Computed values

| Crystal | Space group | System | Method | Remark | Result | measured |
|---|---|---|---|---|---|---|
| YLaSbO2 | I4mm | neutral Va_Sb, 25-atom cell, from the pure elements | DFT-HSE06 | doubtful: it includes the strain energy of another functional's geometry | defect formation energy 1.00 eV | - |
| EuI2 | Pnma | (001) surface, 8.2 Å film | PET-OMat-S+D3(BJ) (machine-learned potential) | - | surface energy 0.51 J/m2 | - |
| barite (BaSO4) | - | - | HSE12 | - | calculated band gap 8.60 eV | - |
| intermetallic CoPd5 | R32 | Ru_Co, 1 in 4 | DFT-PBEsol | - | lattice constant a 4.696 Å; lattice constant c 13.36 Å; mean distance from the doped site to its 12 nearest neighbours 2.727 Å; change in volume per atom 0.676 % | - |
| Co2NiB | I-4 | - | DFT-r2SCAN | - | energy of formation -0.15 eV/atom | - |
| SrCl4 (strontium chloride) | P-1 | (1 0 0) surface, 15.3 Å film | DFT-PBEsol | - | ionization energy 7.33 eV | - |
| rock-salt PbTe | Fm-3m | - | AM05 | - | calculated widest gap near the Fermi level 0.842 eV; calculated gap between filled and empty levels 0.842 eV | band gap 0.32 eV (rock salt, 300 K) |
| intermetallic Pt8PdCu2 | C2/m | (0 0 1) surface, 11.8 Å film | DFT-PBEsol | - | work function 5.26 eV | - |
| W3Fe4Ga | Pmmm | - | DFT-r2SCAN | - | density of states within about 0.4 eV of the Fermi level 0.779 states/eV per atom; spin polarisation near the Fermi level 6.42 %; shear modulus (Hill average) 75.56 GPa; Young's modulus (Hill average) 201.4 GPa; largest spin moment on one atom 2.371 μB; Poisson's ratio (Hill average) 0.333 | - |
| Sc6SiS5 | C2/m | - | DFT-PBEsol | - | density of states within about 0.4 eV of the Fermi level 0.426 states/eV per atom | - |
| BeTe (beryllium telluride) | R-3m | Bi_Te, 1 in 26 | rVV10 | - | substitution energy 1.93 eV | - |
| MgHf2C (magnesium hafnium carbide) | R3m | Si_C, 1 in 7 | DFT-PBEsol | - | substitution energy 2.44 eV | - |
| BaTiN2 | P4/nmm | neutral Ti vacancy, 32-atom cell | DFT-r2SCAN | doubtful | net spin moment of the cell 4 μB; largest spin moment on one atom 0.965 μB | - |
| 4H-RuBaO3 | - | - | DFT-HSE06 | - | density of states within about 0.4 eV of the Fermi level 0.418 states/eV per atom | - |
| Lu2ZnO4 (lutetium zinc oxide) | C2/m | - | HISS | - | calculated widest gap near the Fermi level 5.235 eV; calculated gap between filled and empty levels 5.235 eV | - |
| Zn2Cr3GaSe8 (zinc chromium gallium selenide) | R-3m | neutral Va_Cr, 28-atom cell | DFT-r2SCAN | not the ground state; doubtful: the moment doesn't fit the electron count, so bands are partly filled on this k-mesh | calculated gap between filled and empty levels 0.000 eV | - |
| BaScSi (barium scandium silicide) | P4/nmm | (1 0 0) surface, 4.8 Å film | DFT-r2SCAN | - | surface energy 0.76 J/m2 | - |
| B2 AlY | - | (1 1 0) surface, 12.6 Å film | DFT-r2SCAN | - | density of states within about 0.2 eV of the Fermi level 0.477 states/eV per atom | - |
| ScIrO4 (scandium iridium oxide) | P21/c | (0 0 1) surface, 10.6 Å film | DFT-r2SCAN | - | work function 5.67 eV | - |
| rock-salt SrPo | - | - | rev-vdW-DF2 | - | shear modulus (Hill average) 20.27 GPa; Young's modulus (Hill average) 49.96 GPa; elastic constant C11 75.84 GPa; elastic constant C12 8.75 GPa; elastic constant C44 14.29 GPa; Poisson's ratio (Hill average) 0.232 | - |
| hcp Ni | P63/mmc | Pt substituting for Ni, 1 in 36 | DFT-r2SCAN | - | substitution energy -0.20 eV | - |
| ordered Cd0.8Zn0.2Se0.1S0.7Te0.2 | C2 | - | DFT-r2SCAN | - | mean distance from S to its 4 nearest neighbours 2.521 Å; mean distance from Se to its 4 nearest neighbours 2.572 Å | - |
| intermetallic CsKCdSn | Amm2 | neutral K_i, 32-atom cell, from the pure elements | DFT-r2SCAN | - | defect formation energy 0.73 eV | - |
| MoTaS2Se2 | Pmc21 | 2D slab, 1 layer | optB88-vdW | - | density of states within about 0.2 eV of the Fermi level 0.513 states/eV per atom | - |